DFT results

Sr2RuTaO6 (P4/mmm), +0.8% biaxial strain in the (001) plane
functional: r²SCAN
lattice constant a: 4.036 Å
lattice constant c: 7.954 Å
density: 7.091 g/cm³
mean distance to the nearest neighbour: 2.126 Å
shortest distance from Sr to its first shell of neighbours: 2.680 Å
longest distance from Sr to its first shell of neighbours: 2.995 Å

Ti₂CSi (Pmmn, #59), at 3 gigapascals
functional: r²SCAN
lattice constant a: 2.982 Å
lattice constant b: 4.807 Å
lattice constant c: 7.242 Å
density: 4.345 g/cm³
mean distance to the nearest neighbour: 2.177 Å

MgZn₃O₄ (Cm, #8), at 2.5 gigapascals
functional: PBEsol
lattice constant a: 11.73 Å
lattice constant b: 3.238 Å
lattice constant c: 5.577 Å
density: 5.067 g/cm³
mean distance to the nearest neighbour: 1.958 Å
shortest distance from Zn to its first shell of neighbours: 1.956 Å

Nb₃Ni₂Al₇ (Fmmm, #69)
functional: PBEsol
lattice constant a: 5.395 Å
lattice constant b: 8.206 Å
lattice constant c: 16.22 Å
density: 5.411 g/cm³
mean distance to the nearest neighbour: 2.657 Å

NbWMoS₆ (Cm, #8), (100) in-plane biaxial strain of +2%
functional: PBE+D3(BJ)
lattice constant a: 11.87 Å
lattice constant b: 3.276 Å
lattice constant c: 9.658 Å
density: 5.835 g/cm³
mean distance to the nearest neighbour: 2.409 Å
shortest distance from W to its first shell of neighbours: 2.390 Å

WVO4 (Cmmm), at 8 GPa
functional: PBEsol
lattice constant a: 6.591 Å
lattice constant b: 6.727 Å
lattice constant c: 2.701 Å
density: 8.286 g/cm³
mean distance to the nearest neighbour: 1.910 Å
mean distance from the V site to its 6 nearest neighbours: 1.913 Å

LiCuIn₂Se₄ (I4̄, #82)
functional: PBEsol
lattice constant a: 5.831 Å
lattice constant c: 11.72 Å
density: 5.135 g/cm³
mean distance to the nearest neighbour: 2.468 Å
shortest distance from In to its first shell of neighbours: 2.600 Å
longest distance from In to its first shell of neighbours: 2.606 Å

NbNiAl₂ (I4̄m2, #119), (001) in-plane biaxial strain of -1.5%
functional: PBEsol
lattice constant a: 3.717 Å
lattice constant c: 8.239 Å
density: 5.998 g/cm³
mean distance to the nearest neighbour: 2.628 Å
shortest distance from Ni to its first shell of neighbours: 2.628 Å
longest distance from Ni to its first shell of neighbours: 2.774 Å

Pb₂HfNbO₆ (P4/mmm, #123), (110) in-plane biaxial strain of -1.2%
functional: PBEsol
lattice constant a: 4.076 Å
lattice constant c: 8.060 Å
density: 9.700 g/cm³
mean distance to the nearest neighbour: 2.182 Å
shortest distance from Nb to its first shell of neighbours: 1.980 Å
longest distance from Nb to its first shell of neighbours: 2.038 Å

Ni₂CuSn (F4̄3m, #216)
functional: r²SCAN
lattice constant a: 5.933 Å
density: 9.531 g/cm³
mean distance to the nearest neighbour: 2.569 Å

TaTi3Si4 (Pmmm), +4.5% biaxial strain in the (001) plane
functional: r²SCAN
lattice constant a: 3.741 Å
lattice constant b: 4.573 Å
lattice constant c: 7.224 Å
density: 5.870 g/cm³
mean distance to the nearest neighbour: 2.594 Å
shortest distance from Ta to its first shell of neighbours: 2.622 Å

AgLiTa2S6 (Cmmm), at 4.5 GPa
functional: r²SCAN
lattice constant a: 9.003 Å
lattice constant b: 9.018 Å
lattice constant c: 4.711 Å
density: 5.810 g/cm³
mean distance to the nearest neighbour: 2.454 Å
shortest distance from Ta to its first shell of neighbours: 2.355 Å

Si₂CGe (Cm, #8), (001) in-plane biaxial strain of +2%
functional: PBEsol
lattice constant a: 13.19 Å
lattice constant b: 3.510 Å
lattice constant c: 8.375 Å
density: 3.778 g/cm³
mean distance to the nearest neighbour: 2.048 Å
shortest distance from Ge to its first shell of neighbours: 2.309 Å

VPtTe₄ (P2/m, #10), -0.8% uniaxial deformation along [100]
functional: PBE+D3(BJ)
lattice constant a: 5.579 Å
lattice constant b: 3.839 Å
lattice constant c: 6.857 Å
density: 8.552 g/cm³
mean distance to the nearest neighbour: 2.690 Å
shortest distance from Te to its first shell of neighbours: 2.675 Å

Nb₄CN₃ (Imm2, #44), +2.4% uniaxial deformation along [010]
functional: PBEsol
lattice constant a: 2.945 Å
lattice constant b: 11.66 Å
lattice constant c: 5.099 Å
density: 8.074 g/cm³
mean distance to the nearest neighbour: 2.235 Å
shortest distance from C to its first shell of neighbours: 2.232 Å

AuSbSe₂ (P3m1, #156)
functional: PBE
lattice constant a: 4.713 Å
lattice constant c: 6.313 Å
density: 6.519 g/cm³
mean distance to the nearest neighbour: 2.600 Å